Calculated properties

Compound, System, Method, Remark, Cu 2p3/2 core-electron binding energy (CEBE) from EF on a scale anchored to one measured line [eV], XPS chemical shift of Cu 2p3/2 from the substrate component [eV], Initial-state component of the Cu 2p3/2 binding energy shift with respect to the substrate line [eV], Final-state contribution to the Cu 2p3/2 core-level shift relative to the substrate peak [eV]
bare Cu(111), "surface Cu atom (bonded to 9 Cu, and to Br of the adsorbate; level with the adsorbate-free surface's top heavy atom; one of 10 alike) beside reacted GeBr4 (split into Br2Ge (on Cu) and 2 × Br (on Cu)), coverage 1.14 per nm²", r²SCAN ΔSCF on r²SCAN+rVV10 geometries, "its lab check passed, but had no case like this; other products may be lower", 932.63, -0.18, -0.34, 0.16